* O-vacancy defect with NH added, near the a-HfO2/a-InGaZn4O7 heterointerface, in the amorphous InGaZn4O7, 0.6 Å away from interface 1: r2SCAN meta-GGA (remark: one site in one model; a metastable level in HSE06; the glass itself may hold the carrier; the passivant doesn't stay bonded at the defect; the same calculation in HSE06 missed its lab check) transition level above valence band of amorphous InGaZn4O7 (+3/+2) 1.09 eV, transition level above valence band of amorphous InGaZn4O7 (+2/+1) 0.27 eV
* N substituting for O, with H added, near the a-Al2O3/a-InGaZn4O7 interface, in the amorphous InGaZn4O7, 6.4 Å away from interface 1: HSE06 hybrid DFT (remark: one site in one model; the glass itself may hold the carrier; includes a wider rearrangement of the stack; its depth differs with its charge; this method missed its lab check) transition level above valence band of amorphous InGaZn4O7 (+4/+3) 0.88 eV